- isolated neutral Na–Se atom pair, collision: head-on, energy: CM frame, electronic state: lowest found: scalar-relativistic LDA (remark: not checked against measurements) distance of closest approach r0 at E = 1 eV 1.782 Å, distance of closest approach r0 at E = 3 eV 1.664 Å, distance of closest approach r0 at E = 10 eV 1.432 Å, distance of closest approach r0 at E = 30 eV 1.157 Å, distance of closest approach r0 at E = 100 eV 0.886 Å, distance of closest approach r0 at E = 300 eV 0.674 Å
- isolated neutral Be–Lu atom pair, collision: head-on, energy: CM frame, electronic state: lowest found: scalar-relativistic ωB97M-V (remark: not checked against measurements) distance of closest approach r0 at E = 1000 eV 0.3815 Å, distance of closest approach r0 at E = 3000 eV 0.2442 Å
- isolated neutral Nb–Ir atom pair, collision: head-on, energy: CM frame, electronic state: lowest found: scalar-relativistic PBE0 (remark: not checked against measurements; lacks spin-orbit coupling, which matters here) distance of closest approach r0 at E = 1 eV 1.676 Å, distance of closest approach r0 at E = 3 eV 1.634 Å, distance of closest approach r0 at E = 10 eV 1.531 Å, distance of closest approach r0 at E = 30 eV 1.378 Å, distance of closest approach r0 at E = 100 eV 1.162 Å
- isolated neutral Mg–Ar atom pair, collision: head-on, energy: CM frame, electronic state: lowest found: scalar-relativistic r²SCAN (remark: not checked against measurements) distance of closest approach r0 at E = 1 eV 2.301 Å, distance of closest approach r0 at E = 3 eV 1.885 Å, distance of closest approach r0 at E = 10 eV 1.529 Å, distance of closest approach r0 at E = 30 eV 1.234 Å, distance of closest approach r0 at E = 100 eV 0.884 Å, distance of closest approach r0 at E = 300 eV 0.620 Å
- an isolated pair of neutral Mg and Ru atoms, lowest electronic state found, head-on collision, by centre-of-mass energy: scalar-relativistic LDA (remark: not checked against measurements) distance of closest approach r0 at E = 1 eV 1.803 Å, distance of closest approach r0 at E = 3 eV 1.686 Å, distance of closest approach r0 at E = 10 eV 1.472 Å, distance of closest approach r0 at E = 30 eV 1.232 Å, distance of closest approach r0 at E = 100 eV 0.971 Å, distance of closest approach r0 at E = 300 eV 0.729 Å
- isolated neutral H–Cd atom pair, collision: head-on, energy: CM frame, electronic state: lowest found: scalar-relativistic MP2 (remark: not checked against measurements) distance of closest approach r0 at E = 1000 eV 0.197 Å, distance of closest approach r0 at E = 3000 eV 0.1056 Å
- isolated neutral Mo–Ru atom pair, collision: head-on, energy: CM frame, electronic state: lowest found: scalar-relativistic LDA (remark: not checked against measurements) distance of closest approach r0 at E = 1 eV 1.563 Å, distance of closest approach r0 at E = 3 eV 1.530 Å, distance of closest approach r0 at E = 10 eV 1.444 Å, distance of closest approach r0 at E = 30 eV 1.308 Å, distance of closest approach r0 at E = 100 eV 1.105 Å, distance of closest approach r0 at E = 300 eV 0.901 Å
- isolated neutral F–La atom pair, collision: head-on, energy: CM frame, electronic state: lowest found: scalar-relativistic LDA (remark: not checked against measurements; the basis may hold a barely bound electron too tightly) distance of closest approach r0 at E = 3000 eV 0.3262 Å
- an isolated pair of neutral He and Pt atoms, lowest electronic state found, head-on collision, by centre-of-mass energy: scalar-relativistic r²SCAN (remark: not checked against measurements) distance of closest approach r0 at E = 300 eV 0.4754 Å, distance of closest approach r0 at E = 1000 eV 0.3029 Å, distance of closest approach r0 at E = 3000 eV 0.1854 Å
- an isolated pair of neutral S and In atoms, lowest electronic state found, head-on collision, by centre-of-mass energy: scalar-relativistic MP2 (remark: not checked against measurements) distance of closest approach r0 at E = 1000 eV 0.567 Å, distance of closest approach r0 at E = 3000 eV 0.3842 Å
- isolated neutral Li–Hg atom pair, collision: head-on, energy: CM frame, electronic state: lowest found: scalar-relativistic CCSD(T) (remark: not checked against measurements) distance of closest approach r0 at E = 1000 eV 0.3619 Å
- isolated neutral Ar–In atom pair, collision: head-on, energy: CM frame, electronic state: lowest found: scalar-relativistic Hartree-Fock (remark: not checked against measurements) distance of closest approach r0 at E = 1000 eV 0.589 Å, distance of closest approach r0 at E = 3000 eV 0.3976 Å